Simulation summary

HSE06 with independent particles gives BaCdPF (space group P4/nmm) (wavelength: 589) an electronic permittivity by independent particles on HSE06's bands of 6.53.